crystal	system	method	remark	result
a 2-atom Ti cluster on bare Si(100), with buckled dimers (p(2×2))	lowest form found, unreacted with the surface	HSE06+D3(BJ)//r²SCAN+rVV10	the same calculation in r2SCAN+rVV10 missed its lab check; may include a change of the surface itself; an atom lies within the surface; the intact adatom is only metastable; rests on an intact structure that is metastable against reacting with the surface; the program warned about an electronic state; the flat form isn't level	binding energy per atom against isolated adatoms (positive if bound) -0.12 eV; energy to detach one atom as an isolated adatom -0.24 eV
6-atom tantalum cluster on the bare (0001) face of β-Si₃N₄	best structure from the search, no reaction with the substrate	r²SCAN+rVV10	this method missed its lab check; the intact adatom is only metastable; rests on an intact structure that is metastable against reacting with the surface; the surface is metastable, as it has a lower form; the flat form isn't level	binding energy per atom against isolated adatoms (positive if bound) -1.01 eV
a 3-atom Ti cluster on bare cubic TaN(100), distorted	lowest form found, unreacted with the surface	r²SCAN+rVV10	this method missed its lab check; the intact adatom is only metastable; rests on an intact structure that is metastable against reacting with the surface; the slab's magnetism may be an artefact; a soft, vacancy-free slab, unlike the real crystal	binding energy per atom against isolated adatoms (positive if bound) 0.56 eV; energy to detach one atom as an isolated adatom 0.80 eV
a 3-atom Pd cluster on bare RuO2(110)	lowest form found, unreacted with the surface	GGA-PBEsol	the same calculation in r2SCAN+rVV10 missed its lab check; the slab's magnetism may be an artefact	binding energy per atom against isolated adatoms (positive if bound) 0.59 eV; energy to detach one atom as an isolated adatom 1.05 eV; energy per atom relative to the bulk metal 1.36 eV; binding energy per atom against free atoms (positive if bound) 3.09 eV
6-atom Rh cluster on the bare m-ZrO₂(-111) surface	best structure from the search, no reaction with the substrate	GGA-PBEsol	the same calculation in r2SCAN+rVV10 missed its lab check; rests on an intact structure that is metastable against reacting with the surface	binding energy per atom against isolated adatoms (positive if bound) 1.42 eV; energy to detach one atom as an isolated adatom 1.74 eV
Au_6 cluster on the hydroxylated (-111) surface of monoclinic HfO₂ with 2.3 nm⁻² terminal OH and 2.3 nm⁻² bridging OH	best structure from the search, no reaction with the substrate	HSE06+D3(BJ)//r²SCAN+rVV10	the same calculation in r2SCAN+rVV10 missed its lab check; rests on an intact structure that is metastable against reacting with the surface; the flat form isn't level	binding energy per atom against isolated adatoms (positive if bound) 1.42 eV; binding energy per atom against free atoms (positive if bound) 2.42 eV; energy to split into adsorbed clusters of 4 and 2 atoms 0.39 eV
Bi_6 adsorbed on the (2×1) O/Mo(110) surface with 0.50 ML O in triply coordinated sites	best structure from the search, no reaction with the substrate	r²SCAN+rVV10	this method missed its lab check; a larger cell may hold a lower, longer shape; the flat form isn't level	binding energy per atom against isolated adatoms (positive if bound) -0.12 eV; binding energy per atom against free atoms (positive if bound) 2.80 eV; energy to split into adsorbed clusters of 4 and 2 atoms -0.01 eV; energy to split into adsorbed clusters of 3 and 3 atoms -0.41 eV
3-atom Nb cluster on TiN(111) terminated by a complete NH layer at the positions of the next N layer	best structure from the search, no reaction with the substrate	r²SCAN+rVV10	this method missed its lab check; rests on an intact structure that is metastable against reacting with the surface; an idealized termination	binding energy per atom against isolated adatoms (positive if bound) 0.39 eV; energy to detach one atom as an isolated adatom 0.66 eV; energy per atom relative to the bulk metal 1.96 eV; binding energy per atom against free atoms (positive if bound) 4.80 eV
cluster of 2 Bi atoms on a single layer of 1T-SnS₂	best structure from the search, no reaction with the substrate	HSE06+D3(BJ)//r²SCAN+rVV10	the same calculation in r2SCAN+rVV10 missed its lab check; the intact adatom is only metastable	binding energy per atom against isolated adatoms (positive if bound) 0.77 eV; energy to detach one atom as an isolated adatom 1.54 eV
cobalt cluster (n = 6) on a bare AlN(10-10) substrate	best structure from the search, no reaction with the substrate	rev-vdW-DF2	the same calculation in r2SCAN+rVV10 missed its lab check; a larger cell may hold a lower, longer shape	binding energy per atom against isolated adatoms (positive if bound) 1.00 eV; energy to detach one atom as an isolated adatom 1.05 eV; energy per atom relative to the bulk metal 1.36 eV; binding energy per atom against free atoms (positive if bound) 3.81 eV; energy to split into adsorbed clusters of 4 and 2 atoms 2.04 eV; energy to split into adsorbed clusters of 3 and 3 atoms 0.99 eV
a 2-atom Zn cluster on Al(111)	lowest form found, unreacted with the surface	RPBE	the same calculation in r2SCAN+rVV10 missed its lab check	binding energy per atom against isolated adatoms (positive if bound) 0.09 eV; energy to detach one atom as an isolated adatom 0.17 eV; energy per atom relative to the bulk metal 0.23 eV; binding energy per atom against free atoms (positive if bound) 0.51 eV
a 2-atom In cluster on Ag(111)	lowest form found, unreacted with the surface	r²SCAN+rVV10	this method missed its lab check	binding energy per atom against isolated adatoms (positive if bound) 0.12 eV; energy to detach one atom as an isolated adatom 0.23 eV; binding energy per atom against free atoms (positive if bound) 2.53 eV